Calculated properties

O12Se3Te (P2, No. 3) by r2SCAN+D4+SOC -> calculated lowest direct bandgap 1.641 eV
Hf3Se8Zr (P-3m1, No. 164) by HSE -> calculated lowest direct bandgap 1.877 eV